We ran r2SCAN on a Ga atom (bonded to 5 O; 3.40 Å from the defect) at an O vacancy holding one H (charge +1; as H on metal; the missing O was bonded to 1 Ga and 2 Zn; nearest metals Zn at 2.1 Å, Ga at 2.2 Å, Zn at 2.5 Å, Zn at 3.3 Å and Ga at 3.8 Å) in amorphous InGaZnO4 of low density (5.53 g/cm³) (remark: such values missed their lab check; a learned potential made the glass; includes a lasting rearrangement of the glass) and found that its ⁷¹Ga quadrupolar coupling constant C_Q is 12.2 MHz and its quadrupole asymmetry parameter η is 0.23.